First-principles data

o-hafnia in Pca2$_{1}$, aluminum dopant on a hafnium site paired with an oxygen-site vacancy (AlHf–VO), charge 0, spin 1/2, on the O site with 4 Hf at a mean 2.18 Å, about C1 symmetry, nucleus: Hf with 6 O at 2.03 to 2.22 Å, 3.5 Å from the atom with the most spin
functional: PBEsol on HSE06 geometries
remark: the electron may be partly the host's own
Voronoi spin population of the atom: 0.205 electrons

the gas-phase dissociative ionization e⁻ + Te(NH2)(OtBu) → Te(NH2) + OtBu⁺ (rearranged) + 2 e⁻
functional: PBE0-D3(BJ)//ωB97X-D3(BJ)
remark: not checked against measurements
thermochemical threshold E$_{th}$(0 K): 8.17 eV

diffusion of the pair of substitutional S and a vacancy on Ni sites along the (011) twin boundary in MnP-type NiSi
functional: PBEsol
remark: not checked against measurements; a path might leave an antisite behind
energy barrier to migration along [100]: 2.29 eV
migration barrier along the easiest direction, referenced to bulk: 0.32 eV
migration barrier in the easiest direction minus the bulk's, plus the segregation energy: -0.38 eV

ordered Mg$_{0.125}$Zn$_{0.875}$Se in F$\bar{4}$3m, rhodium dopant on a magnesium site (RhMg), alloy with an ordered atomic arrangement
functional: r2SCAN
remark: the spin is unsure
unpaired-electron count n$_{unp}$ at a net charge of +2: 1
unpaired-electron count n$_{unp}$ at a net charge of +1: 2
unpaired-electron count n$_{unp}$ at a net charge of 0: 3
unpaired-electron count n$_{unp}$ at a net charge of -1: 2
Rh site-projected magnetic moment inside the PAW augmentation sphere, defect charge +2: 0.60 Bohr magnetons
Rh site-projected magnetic moment inside the PAW augmentation sphere, defect charge +1: 1.22 Bohr magnetons

interstitial C in a stack of amorphous HfO2 between TiN(001) electrodes, in the electrode's outer plane at interface 1, 8.6×10¹³ per cm²
functional: HSE06
remark: one site in one model; only its sign was checked against measurements
shift in electron barrier height (positive if the EWF increases): 0.17 eV

hydroxyl-terminated α-Al$_{2}$O$_{3}$(0001) at a bridging OH coverage of 15.3 nm⁻², intact adsorbed 1,3-dimethylimidazol-2-ylidene, areal coverage of 0.73 per square nanometer
functional: r2SCAN on r2SCAN+rVV10 geometries
adsorbate-induced vacuum level shift relative to the adsorbate-free surface: -0.56 eV

As-site vacancy near the interface of Al$_{2}$O$_{3}$ atop As-terminated In$_{0.5}$Ga$_{0.5}$As(001), interface 1, upper (001) surface of In$_{0.5}$Ga$_{0.5}$As, As-terminated, adjoining Al$_{2}$O$_{3}$: site 9.7 Å within In$_{0.5}$Ga$_{0.5}$As, bonded to 2 Ga + 2 In
functional: TASK
remark: one site in one model; one charge is only metastable; the defect moves or rebonds away from this site; not converged with the cell's size; the same calculation in HSE06 missed its lab check
(-1/-3) charge transition level above the VBM of In$_{0.5}$Ga$_{0.5}$As: 0.96 eV
(-2/-3) charge transition level above the VBM of In$_{0.5}$Ga$_{0.5}$As: 0.84 eV

hexagonal molybdenum disilicide, interstitial tungsten (W$_{i}$), under the most favourable growth conditions for the dopant, Δμ_W = -0.25 eV relative to the elemental phase
functional: r2SCAN with HSE06 band edges
remark: an unsure finite-size correction; a lower state may be missing; not checked against measurements
formation energy at the VBM for charge state -4: 11.52 eV

α-cristobalite SiO2(101) with 4.9 single silanols per nm², band of the C-C stretch of CH bonded to two C and Ru (mixed with the bend of CH bonded to two C and Ru; C-C stretch of CH2 bonded to two C; the higher in wavenumber of 2 such; one mode per cell) at the reacting site before the step O-Ru(EtCp)* + N2H4 → O-Ru(NHNH2)* + EtCpH (earlier: Ru(EtCp)(dmpd) binds at O-H and loses dmpd as Hdmpd; dmpd = 2,4-dimethylpentadienyl), 1.6 nm² cell
functional: PBEsol
remark: another conformer than in r2SCAN+rVV10
bond length averaged over the stretching bonds: 1.442 angstrom

the reactant complex of the gas-phase protolysis Al(CH3)2Cl + CH3SH → Al(CH3S)(CH3)Cl + CH4, singlet
functional: ωB97X-D3(BJ)
scissile Al–C bond distance: 1.95 angstrom
MBO of the Al–C bond that breaks in the reaction: 1.08
scissile H–S bond distance: 1.34 angstrom
MBO of the H–S bond that breaks in the reaction: 0.95
Al-S bond distance (bond that forms during the reaction): 2.48 angstrom
Mayer bond order of the Al–S bond formed in the reaction: 0.47

monoclinic zirconium dioxide in P2$_{1}$/c, bismuth dopant on a zirconium site (BiZr), defect charge 0, electron spin 1/2, point symmetry ~C1
functional: DD-PBE0 on HSE06 geometries
remark: this charge is never the stable one
net unpaired spin on all bismuth atoms combined: 0.23 electrons
net unpaired spin on all oxygen atoms combined: 0.75 electrons
net unpaired spin on all zirconium atoms combined: 0.02 electrons

grain boundary diffusion of Sb along the Σ5 (310)[001] symmetric tilt grain boundary in fcc Rh
functional: RPBE
remark: the same calculation in r2SCAN missed its lab check; may depend on the cell's width
antimony interstitial or interstitialcy migration barrier in the [001] direction: 0.46 eV

zinc-blende SiGe in F-43m, B on Ge's site next to interstitial F, an ordered alloy, charge -1, spin 1/2, about Cs symmetry, nucleus: Si with 4 Ge at 2.36 to 2.41 Å, 2.36 Å from the atom with the most spin, mean of 2 alike
functional: DD-PBE0 on HSE06 geometries
remark: this charge is never the stable one; probably depends on the cell's size
Voronoi spin population of the atom: 0.044 electrons

molybdenite (molybdenum disulphide) in P6$_{3}$/mmc, fluorine dopant on a sulfur site paired with a nitrogen dopant on a sulfur site (FS–NS), 2H polytype, at the measured lattice, charge -1, Cs symmetry, local vibrational mode: the 4th highest of 5, in a phonon gap
functional: r2SCAN
remark: its lab check passed, but had no case like this
harmonic wavenumber ν̃: 264 cm⁻¹
harmonic frequency ω with nitrogen-15 substituted for the defect's nitrogen-14 atom: 264 cm⁻¹

HCOO adsorbed on Ru(0001) precovered with 1.3 dmbd per nm², 1.59 nm² cell, dmbd: 2,3-dimethylbutadiene
functional: rev-vdW-DF2
remark: this method missed its lab check on clean surfaces; the clean surface's cell may differ in width
change in adsorption energy relative to the clean surface (positive = weaker binding): -0.08 eV

calcium fluoride (CaF$_{2}$) in Fm$\bar{3}$m, yttrium dopant on a calcium site (YCa), spin-polarized, total moment 0 μB at charge state +1 and 1 μB at charge state 0
functional: HSE06 + one-dimensional multiphonon theory
remark: one charge is never the lowest (negative U); from an extrapolated curve; other routes probably dominate; such values missed their lab check badly, and real capture can be far faster
direct multiphonon electron capture cross-section at room temperature, charge state +1: 3.3e-15 cm²
direct multiphonon electron capture cross-section at 150 K, charge state +1: 5.3e-16 cm²
direct multiphonon electron capture cross-section at 450 K, charge state +1: 9.1e-15 cm²
nonradiative electron capture coefficient at room temperature, direct multiphonon emission, for a center initially in charge state +1: 5.1e-08 cm³/s
apparent activation energy for thermally activated electron capture, from σ$_{n}$(T) near 300 K, capture at charge +1: 0.07 eV

trinickel silicide (Ni$_{3}$Si) in Pm$\bar{3}$m, vacancy-mediated migration of gold, substitutional on the Ni site, paired with V_Ni
functional: PBEsol on r2SCAN geometries
remark: the same calculation in r2SCAN missed its lab check; an upper bound
activation energy of diffusion at a fixed vacancy concentration: 0.94 eV

H-terminated Si(100)-(2×1) (one H per dimer atom) after addition of 3.4 HCl per nm², recoil ejection of H from the surface, H atom 2.10 Å below the topmost atom, with 1 H-Si bond to the surface, recoil along the outward surface normal, 1.18 nm² cell, 0 K
functional: HSE06 on r2SCAN geometries
remark: the same calculation in r2SCAN missed its lab check on differences between elements' cohesive energies
rigid dissociation energy for loss of neutral H (no atoms relaxed): 3.48 eV

Co-for-Mo substitution at the coincidence interface of Si-terminated 3C-SiC(111) on tetragonal MoSi$_{2}$(110), solute at its lowest-energy site, one per 0.71 nm², with SiC strained -2% and -2.3% to fit a 4:9 surface-cell match at 0.1° rotation
functional: r2SCAN
remark: an idealized interface, with no sites tried inside the SiC
nearest Si neighbour distance from the Co solute: 2.41 angstrom
nearest Mo neighbour distance from the Co solute: 3.01 angstrom
net Bader charge of the Co solute: -0.44 e
Hirshfeld-partitioned magnetic moment of solute Co: 0.00 Bohr magnetons
Voronoi atomic volume of segregated Co: 13.1 Å³

β-Ga2O3 in C2/m, S on O's site next to a vacancy of O, charge +1, spin 1/2, on the O site with 3 Ga at a mean 1.91 Å and the O site with 3 Ga at a mean 1.91 Å, about C1 symmetry, nucleus: O with 3 Ga at 1.84 to 1.95 Å, 1.85 Å from the atom with the most spin
functional: r2SCAN on HSE06 geometries
remark: this charge is never the stable one; in a test radical the isotropic part was over 25% off the all-electron value
¹⁷O A$_{iso}$: -31.6 MHz
A$_{dip}$(¹⁷O) (A∥ = A$_{iso}$ + 2A_dip): -7.11 MHz

the gas-phase insertion CuI + SiCl2 → Cu(SiCl2I)
functional: transition-state theory with Eckart tunneling on PBE0-D3(BJ)//ωB97X-D3(BJ)
remark: the same calculation in ωB97M-V missed its lab check on rates; in ωB97M-V at 300 °C it's limited by collisions, so only an upper bound; overstated, as the saddle lies below the reactants; may be far slower at low pressure
log₁₀ of the second-order rate constant (cm³ molecule⁻¹ s⁻¹) in the infinite-pressure limit at 100 °C: -9.6
log₁₀ of the second-order rate constant (cm³ molecule⁻¹ s⁻¹) in the infinite-pressure limit at 200 °C: -9.5
log₁₀ of the second-order rate constant (cm³ molecule⁻¹ s⁻¹) in the infinite-pressure limit at 300 °C: -9.5
log₁₀ of the second-order rate constant (cm³ molecule⁻¹ s⁻¹) in the infinite-pressure limit at 400 °C: -9.4

CH$_{3}$NCH* → CH$_{3}$N* + CH* on D0₂₃ ZrAl$_{3}$(110) (Al-terminated)
functional: harmonic transition-state theory on RPBE//rev-vdW-DF2
decadic logarithm of the forward rate coefficient in s⁻¹ at 200 °C: 0.0
decadic logarithm of the forward rate coefficient in s⁻¹ at 300 °C: 2.2
decadic logarithm of the forward rate coefficient in s⁻¹ at 400 °C: 3.8
log₁₀(k_−1/s⁻¹), reverse step, per site with θ = 1 for each reacting adsorbate, T = 300 °C: -0.9

additional Ar atom in a-TiN, ensemble average over cells
functional: r2SCAN
remark: not checked against measurements; the glass itself settled at a site, which makes this unsure; a most stable site has a host atom moved to another place, and a lower one may have been missed; leaves out a cell with no converged saddle; a learned potential made the glass
ΔE$_{ZPE}$ for the activation energy of diffusion: 0.00 eV

(0001) face of wurtzite-structure ZnO after hydroxylation, carrying 5.6 OH bridges per nm², surface O atom (bonded to H and Zn, and to Si of the adsorbate; donating an H bond to O; 0.6 Å above the adsorbate-free surface's top heavy atom) beside intact adsorbed Si2H6, areal coverage of 0.92 per square nanometer
functional: HSE06 ΔSCF on r2SCAN+rVV10 geometries
remark: its lab check passed, but had no case like this; the slab has an unscreened polarization field; the slab's own field lowers the top's lines by roughly 0.2 eV against the substrate's; at best metastable, as a reacted form is lower; a bond of the surface opens
O 1s core-level binding energy (CLBE, from the surface's pre-adsorption vacuum level, aligned to one measured peak): 534.68 eV
XPS chemical shift of O 1s from the substrate component: 1.56 eV